First-principles data

O vacancy complexed with NH near the amorphous Al2O3/monolayer MoS2 interface, 1.5 angstroms inside the Al2O3 (amorphous) from interface 1
functional: HISS
remark: one site in one model; includes a wider rearrangement of the stack; a lower structure may be missing; not checked against measurements
binding energy (positive if bound) relative to a free NH radical (Fermi level at the VBM of monolayer MoS2): 1.21 eV
binding energy (positive if bound) relative to a free NH radical (Fermi level at mid-gap of monolayer MoS2): 2.99 eV
binding energy (positive if bound) relative to a free NH radical (Fermi level at the CBM of monolayer MoS2): 5.13 eV

V_O + NH complex near the a-La2O3/a-SiO2 interface, 1.8 angstroms inside the La2O3 (amorphous) from interface 1
functional: DFT-HSE06
remark: one site in one model; not checked against measurements
binding energy (positive if bound) relative to a free NH radical (charge 0 before and after): 6.48 eV